[r2SCAN+rVV10] thallium iron uranium selenide TlFeUSe3 (space group Cmcm): average net Bader charge per Tl atom = 0.61 e, average net Bader charge per Fe atom = 0.69 e, average net Bader charge per U atom = 1.80 e, average net Bader charge per Se atom = -1.03 e
[r²SCAN] strontium palladium indium oxide Sr2PdInO6 (space group P21/c): average net Bader charge per Sr atom = 1.63 e, average net Bader charge per Pd atom = 1.62 e, average net Bader charge per In atom = 1.98 e, average net Bader charge per O atom = -1.14 e
[r2SCAN+rVV10] La-In-Sn-Bi compound LaInSnBi (space group Pmmm): average net Bader charge per La atom = 1.35 e, average net Bader charge per In atom = -0.18 e, average net Bader charge per Sn atom = -0.52 e, average net Bader charge per Bi atom = -0.66 e
[r2SCAN+rVV10] P (space group Amm2): average net Bader charge per P atom = 0.00 e
[r²SCAN] scandium aluminum selenide Sc3AlSe6 (space group Cmc21): average net Bader charge per Sc atom = 1.81 e, average net Bader charge per Al atom = 2.23 e, average net Bader charge per Se atom = -1.27 e
[r²SCAN] lanthanum yttrium cobalt silicide LaYCo2Si4 (space group Amm2): average net Bader charge per La atom = 1.46 e, average net Bader charge per Y atom = 1.71 e, average net Bader charge per Co atom = -0.84 e, average net Bader charge per Si atom = -0.37 e
[r²SCAN] La5YIn3 (space group P63/mcm): average net Bader charge per La atom = 0.87 e, average net Bader charge per Y atom = 1.28 e, average net Bader charge per In atom = -1.88 e
[r²SCAN] Pd-Zn-In compound Pd2Zn2In (space group P4/mbm): average net Bader charge per Pd atom = -0.55 e, average net Bader charge per Zn atom = 0.32 e, average net Bader charge per In atom = 0.45 e
[r²SCAN] La-Rh-Cu compound La3Rh7Cu2 (space group R-3m): average net Bader charge per La atom = 1.46 e, average net Bader charge per Rh atom = -0.61 e, average net Bader charge per Cu atom = -0.04 e
[r2SCAN+U] Na6MnF12 (space group P-1): average net Bader charge per Na atom = 0.91 e, average net Bader charge per Mn atom = 2.27 e, average net Bader charge per F atom = -0.64 e
[r2SCAN+rVV10] C12H10Cu3I3N6 (space group P-1): average net Bader charge per Cu atom = 0.49 e, average net Bader charge per C atom = 0.36 e, average net Bader charge per N atom = -0.98 e, average net Bader charge per H atom = 0.15 e, average net Bader charge per I atom = -0.47 e
[r2SCAN+rVV10] C6H16Cl2CuN8O2S2 (space group P21/c): average net Bader charge per Cu atom = 0.94 e, average net Bader charge per C atom = 0.61 e, average net Bader charge per O atom = -1.26 e, average net Bader charge per N atom = -0.84 e, average net Bader charge per H atom = 0.38 e, average net Bader charge per S atom = 0.07 e
[r²SCAN] Bi(SO3)F (space group P21/m): average net Bader charge per Bi atom = 2.20 e, average net Bader charge per S atom = 2.62 e, average net Bader charge per O atom = -1.35 e, average net Bader charge per F atom = -0.77 e
[r²SCAN] Cr-Zn-Al compound Cr2Zn2Al7 (space group C2/m): average net Bader charge per Cr atom = -0.89 e, average net Bader charge per Zn atom = -1.25 e, average net Bader charge per Al atom = 0.61 e
[r2SCAN+rVV10] Ba4Gd2Cd3S10 (space group Cmc21): average net Bader charge per Ba atom = 1.49 e, average net Bader charge per Gd atom = 1.93 e, average net Bader charge per Cd atom = 0.88 e, average net Bader charge per S atom = -1.25 e
[r²SCAN] ordered SrMg0.5Zn0.5Pd (space group Ibam): average net Bader charge per Sr atom = 1.28 e, average net Bader charge per Mg atom = 1.42 e, average net Bader charge per Pd atom = -1.99 e, average net Bader charge per Zn atom = 0.00 e